Simulation summary

Formula  Space group  System  measured  Functional  Result
Pu3Ga4Al5  P4/mmm  -  -  DFT (r2SCAN)  enthalpy of formation -0.41 eV atom⁻¹
Li8HfO6  R-3  -  -  DFT (r2SCAN)  enthalpy of formation -2.40 eV atom⁻¹
TaCo  P4/mmm  nonmagnetic calculation  -  DFT (r2SCAN)  calculated energy gap 0.00 eV
Na2RaCdAs2  Pmc21  -  -  hybrid DFT (HSE06)  calculated energy gap 0.38 eV
MgZnS2  I-42d  -  -  DFT-PBE  net spin moment 0.00 μB per atom
Rb4Mn3Cl12  Cmmm  -  -  DFT-PBE  average volume per atom 27.9 Å3/atom
FeO  C2/c  -  FeO (wüstite, NaCl type, Fm-3m): density 5.7 g/cm³ (iron-deficient Fe1-xO)  r²SCAN+U  mass per unit volume 5.67 g cm⁻³; ΔE vs. competing phases 93 meV/atom
TaPO2N2  Cc  -  -  r²SCAN+rVV10  mass per unit volume 8.18 g cm⁻³; ΔE vs. competing phases 171 meV/atom; atomisation energy per atom 6.19 eV atom⁻¹
rhodochrosite (MnCO3)  R-3c  double counting: following, kelvin: 600  -  PBEsol+DMFT at 600 K  share of the density of states projected onto magnetic ions at the poorer gap edge in dynamical mean-field theory (0 if there is no gap or a wide band sets it) 3 %; DMFT lasting moment m averaged over the Mn sites 4.9 μ_B
PI3  P213  -  -  HSE06+D3  average volume per atom 39.0 Å3/atom
Pb3(AsO4)2  R-3m  -  Pb3(AsO4)2 (P21/c): formation enthalpy -1780.2 kJ/mol (298 K)  DFT-PBE  enthalpy of formation -1.27 eV atom⁻¹
TlVF6  P4_2/mcm  -  -  hybrid DFT (HSE06)  calculated energy gap 2.89 eV
NiMnAc2O6  Fm-3m  -  -  r²SCAN+U  mass per unit volume 9.10 g cm⁻³; ΔE vs. competing phases -47 meV/atom
MgBeSi2C3  P6_3/mmc  -  -  DFT-PBE  calculated energy gap 1.47 eV
Cs3LaBr6  C2/c  -  -  r²SCAN+rVV10  mass per unit volume 4.11 g cm⁻³; ΔE vs. competing phases 16 meV/atom; atomisation energy per atom 3.72 eV atom⁻¹
Cu2VPN4  I-4  -  -  r²SCAN+rVV10  net spin moment 0.00 μB per atom
BaRuSi  P4/nmm  -  -  DFT (r2SCAN)  enthalpy of formation -0.63 eV atom⁻¹
Na3Ga5O9  C2  -  -  DFT (r2SCAN)  mass per unit volume 4.86 g cm⁻³; ΔE vs. competing phases 98 meV/atom; atomisation energy per atom 4.50 eV atom⁻¹
LiFeP  P4/nmm  -  -  r²SCAN+rVV10  average volume per atom 13.8 Å3/atom
GdNi2Be3  P6/mmm  -  -  DFT (r2SCAN)  shear modulus of elasticity 60.4 GPa; elastic modulus 156 GPa
LiHfIrSn  F-43m  -  -  hybrid DFT (HSE06)  calculated energy gap 0.00 eV
U3TiGe5  P63/mcm  -  -  DFT (r2SCAN)  net spin moment 0.24 μB per atom
Li2Mn4Au3  Amm2  -  -  DFT (r2SCAN)  enthalpy of formation -0.33 eV atom⁻¹
Zn2P2Se6  R-3  -  -  HSEsol  enthalpy of formation -0.40 eV atom⁻¹
UCo2B2  I4/mmm  -  -  DFT (r2SCAN)  mass per unit volume 10.89 g cm⁻³; ΔE vs. competing phases 32 meV/atom; atomisation energy per atom 5.83 eV atom⁻¹; DOS(E_F) 0.34 per eV per atom
AcN  Fm-3m  -  -  optB88-vdW  net spin moment 0.00 μB per atom
Ni2PdP  Cmcm  -  -  DFT (r2SCAN)  enthalpy of formation -0.49 eV atom⁻¹
Cs4Li2In2Pb7  C2  -  -  DFT (r2SCAN)  net spin moment 0.00 μB per atom
KAg3S2  C2/m  -  -  r²SCAN+rVV10  mass per unit volume 5.46 g cm⁻³; ΔE vs. competing phases 16 meV/atom; atomisation energy per atom 3.24 eV atom⁻¹
NdRhSb  P-62m  -  -  DFT (r2SCAN)  enthalpy of formation -1.02 eV atom⁻¹
RbLi(NO3)2  C2  -  -  DFT (r2SCAN)  average volume per atom 14.5 Å3/atom
EuPo  Fm-3m  -  -  r²SCAN+rVV10  maximum local magnetic moment 6.92 μ_B; J_s 1.10 T; absolute DOS spin polarization at E_F 100 %; energy gain of the FM state over the most stable alternative spin configuration 4 meV per magnetic atom